DFT results

Calculations on a Ga atom (with a share of the trapped electrons; neighbours O at 1.88, 1.91 and 2.15 Å; nearest metal Zn at 2.43 Å; 2.56 Å from the defect) at interstitial H (charge -1; as a hydroxyl; nearest metals In at 2.5 Å, Ga at 2.6 Å, Ga at 2.7 Å, In at 2.8 Å and Ga at 2.9 Å) in amorphous InGaZnO4 with LAK ΔSCF on r2SCAN geometries (remark: not checked against measurements; a learned potential made the glass; metals trap two of the electrons, and in HSE06 such forms are almost never as stable as charge +1; without the cell's charged background, about 0.2 eV higher per unit of positive charge) yield a gallium 2p core-level binding energy minus its mean value in the film without defects of -0.14 eV.